{"compound": "Sr₂ZnPtO₆", "space_group": "R3̄, rhombohedral", "method": "r²SCAN", "mean atomic spin moment of platinum including its induced spin density [μ_B]": 1.99}
{"compound": "YbPdSn", "space_group": "Pnma", "method": "r²SCAN", "width of the hyperbolic region [eV]": 0.00, "interband ε_2 averaged over 800–2500 nm": 37}
{"compound": "TiPd₃In₂", "space_group": "P4/mmm, tetragonal", "method": "r²SCAN", "absorptive part of the interband relative permittivity at 0.5 eV": 24, "absorptive part of the interband relative permittivity at 0.75 eV": 20, "absorptive part of the interband relative permittivity at 1 eV": 36, "absorptive part of the interband relative permittivity at 1.25 eV": 51, "absorptive part of the interband relative permittivity at 1.5 eV": 36, "absorptive part of the interband relative permittivity at 2 eV": 17}
{"compound": "Ba2AuSn", "space_group": "P21/m", "method": "r²SCAN", "unscreened Drude plasma energy [eV]": 2.13, "lowest bare plasma energy over all polarisations [eV]": 1.46, "lowest plasmon energy [eV]": 9.36, "solar absorptance α_s (opaque) [%]": 56, "visible light transmittance of a 10 nm film [%]": 39, "width of the hyperbolic region [eV]": 0.06}